First-principles data

crystal	symmetry	theory	result
Bi2Ta3Se6	P63/mcm	r²SCAN+rVV10	interband contribution to ε2 at 3 eV 11; interband contribution to ε2 at 5 eV 10
copper niobate (CuNb2O6)	P-1, #2	r²SCAN	single-crystal elastic constant C24 -16.4 GPa; single-crystal elastic constant C25 -27.2 GPa; single-crystal elastic constant C26 9.7 GPa; single-crystal elastic constant C34 2.8 GPa; single-crystal elastic constant C35 -39.7 GPa; single-crystal elastic constant C36 3.7 GPa
C12H11N3OS	P-1, #2	r²SCAN+rVV10	single-crystal elastic constant C44 8.5 GPa; single-crystal elastic constant C55 7.3 GPa; single-crystal elastic constant C66 3.5 GPa; single-crystal elastic constant C14 -1.9 GPa; single-crystal elastic constant C15 0.0 GPa; single-crystal elastic constant C16 0.8 GPa
Sn2AgBaS4	Cmcm, #63	r²SCAN+rVV10	Sn 5p orbital occupancy per atom 1.7; S 3p orbital occupancy per atom 4.9; sulfur 3p band centre (filled states only, Fermi level at zero) -3.06 eV
In7Zn4La3	C2/m, #12	r²SCAN	reflectance at 450 nm 59 %; reflectance at 550 nm 60 %; reflectance at 633 nm 63 %; reflectance at 650 nm 63 %
Pd6GaSb	P4/mmm	r²SCAN	mean Bader charge on palladium atoms -0.23 e; mean Bader charge on gallium atoms 0.67 e; mean Bader charge on antimony atoms 0.70 e
silicon ditelluride (SiTe2)	P21/c, #14	r²SCAN+rVV10	single-crystal elastic constant C46 0.4 GPa
IrMn2Sr3O9	P-3m1, #164	r²SCAN+U	small-sphere absorption in water over the 400–700 nm range 25 μm²/μm³; small-sphere absorption in water over the 700–1350 nm range 7.3 μm²/μm³
BiNO6Se	C2/c, #15	r²SCAN+rVV10	CB effective mass mn* within the layers 5.3 mₑ; electron effective mass mn* (density of states) 5.2 mₑ; 300 K effective density of conduction-band states NC 3e+20 cm^-3; splitting between the lowest and second-lowest conduction bands 0.00 eV; effective hole mass 3.1 mₑ; hole eff. mass (in-plane) 3.7 mₑ
GaAu3Sr3	C2/m, #12	r²SCAN	Vzz(Ga) 5.91 ×10²¹ V/m²; asymmetry parameter of the electric field gradient at Ga 0.24; magnitude of the Ga quadrupole coupling constant 24.5 MHz; frequency of the uppermost Ga NQR line 12.3 MHz
AmAg3F7	Cm, #8	r²SCAN	effective mass mn* for electrons 5° away from [101] 36 mₑ
AlNi9La2	Cmmm, #65	r²SCAN + spin-orbit coupling	magnetocrystalline anisotropy coefficient 0.12 MJ/m³; magneto-crystalline anisotropy energy E_MCA 0.041 meV per magnetic atom; spin magnetisation 0.12 T